Computed values

[DFT-r2SCAN] YNbCo2Sb2 (No. 31), Sb-121 Moessbauer spectrometry: average Mössbauer isomer shift (IS) referenced to InSb = 2.60 mm/s
[r²SCAN+rVV10] CsAgOsCl6 (No. 5): m_e* (DOS) = 18 m_0, 300 K effective density of conduction-band states N_C = 2e+21 cm⁻³, splitting between the lowest CB and the next like-spin CB = 0.00 eV, hole effective mass = 4.6 m_0, m_dh* = 6.9 m_0, valence-band effective DOS at 300 K = 4.6e+20 cm⁻³